First-principles data

* Nb (space group Fddd): PET-OMAD-S (machine-learned potential) total energy with respect to the body-centered cubic phase 134.9 meV/atom
* face-centered cubic V: PET-OMAD-S (machine-learned potential) total energy with respect to the body-centered cubic phase 265.8 meV/atom
* Rb (space group I4/mmm): MS2 (remark: doubtful: it includes the strain energy of another functional's geometry) total energy with respect to the body-centered cubic phase 0.010 meV/atom